Simulation summary

Calculations on ordered MoS₁.₅Te₀.₅ (Imm2) (at 6 GPa) with PBE+D3(BJ) (remark: doubtful: the gap is so narrow that the bands may be inverted) yield an effective mass of electrons of 0.56 m0. Calculations on KNiPS4 (P42/mnm) with PBE yield an effective mass of electrons of 1.09 m0. Calculations on Ca₂In₂O₅ (calcium indium oxide) (Ima2) with PBEsol+D3(BJ) yield an effective mass of electrons of 0.33 m0. Calculations on La4Se3S2O2 (Amm2) with PW91 yield an effective mass of electrons of 0.39 m0. Calculations on AgCuGa₂O₄ (silver copper gallium oxide) (P6̄m2) with PW91 yield an effective mass of electrons of 0.43 m0. Calculations on Al₃AsSb₂ (Imm2) with PBEsol yield an effective mass of electrons of 0.35 m0. Calculations on ordered Ga₀.₈₇₅Al₀.₁₂₅P (P4̄m2) with PBEsol yield an effective mass of electrons of 0.32 m0. Calculations on GaSc3N4 (P-43m) with PBE yield an effective mass of electrons of 0.35 m0. With LDA, we obtain for Na₃PO₄ (sodium orthophosphate) (I4̄2m) an effective mass of electrons of 0.48 m0. Calculations on AlTaO4 (P-4m2) with LDA (VWN) (remark: doubtful) yield an effective mass of electrons of 0.79 m0. Calculations on K₂Na₂PBr (P4mm) with PBE (remark: doubtful: the gap is so narrow that the bands may be inverted) yield an effective mass of electrons of 0.12 m0. With LDA, we obtain for In₄GaAlN₆ (indium gallium aluminum nitride) (P3m1) an effective mass of electrons of 0.07 m0. Calculations on CaZrO₃ (calcium zirconium trioxide) (Cm) with r2SCAN yield an effective mass of electrons of 1.21 m0. Calculations on Ga₂TiO₅ (gallium titanium oxide) (C2/c) (+1.6% uniaxial strain along [010]) with PBE yield an effective mass of electrons of 1.26 m0. Calculations on YTaO₄ (yttrium orthotantalate) (P2₁) (-2% biaxial strain in the (001) plane) with PBEsol yield an effective mass of electrons of 1.55 m0. Calculations on LaYSc2O6 (Cm) (+2.25% uniaxial strain along [100], other dimensions held) with PBEsol yield an effective mass of electrons of 1.47 m0. Calculations on SnGe3Si2N8 (Pm) (+3% shear strain between [001] and [010]) with PBE yield an effective mass of electrons of 0.30 m0. With PBEsol, we obtain for Pb2HfSnO6 (Pmm2) an effective mass of electrons of 0.33 m0. Calculations on B6N5Sb (R32) with rVV10 (remark: doubtful) yield an effective mass of electrons of 0.98 m0. With r2SCAN, we obtain for ordered Ba₀.₅Sr₀.₅FCl (Imma) (-0.75% uniaxial strain along [001]) an effective mass of electrons of 0.56 m0. Calculations on KCuH₂O₂ (C2) (at 2.5 GPa) with r2SCAN yield an effective mass of electrons of 0.80 m0. With r2SCAN, we obtain for Mg3Pb3Zn2S8 (C2/m) (on the lattice of Mg3Cd3Zn2S8) an effective mass of electrons of 0.39 m0. Calculations on LaAl₃O₆ (lanthanum aluminum oxide) (R3) with PBE yield an effective mass of electrons of 0.40 m0. Calculations on In6P5As (C222) (+2.4% biaxial strain in the (001) plane) with r2SCAN+D3(BJ) yield an effective mass of electrons of 0.05 m0. With revTPSS, we obtain for LaYAl2O6 (I-42m) an effective mass of electrons of 0.61 m0. Calculations on a free-standing 2D crystal of ZrPtS₂Se₂ (-0.75% biaxial strain in its plane) with GFN1-xTB (tight binding) (remark: doubtful: the cells may differ in a second way, such as a distortion that only some of them made, so their differences needn't come from the stated change) yield an effective mass of electrons of 0.82 m0. With PBE+D3(BJ), we obtain for InAlN2 (P3m1) (+3% uniaxial strain along [0001]) an effective mass of electrons of 0.10 m0. Calculations on Al4PAs3 (Pmm2) (+3% biaxial strain in the (001) plane) with LDA yield an effective mass of electrons of 0.35 m0. Calculations on monoclinic zirconium oxide (P2₁/c) (-3% biaxial strain in the (001) plane) with BLYP yield an effective mass of electrons of 2.03 m0. With LDA, we obtain for ScInGa2O6 (R3) (+1.5% biaxial strain in the (0001) plane) an effective mass of electrons of 0.29 m0. Calculations on ordered Hf₀.₅Ti₀.₅SnO₄ (P3m1) (+1.5% uniaxial strain along [0001]) with PBE (remark: doubtful) yield an effective mass of electrons of 2.40 m0. Calculations on Ga₃PAs₂ (Cc) (+1.5% biaxial strain in the (010) plane) with LDA yield an effective mass of electrons of 0.04 m0.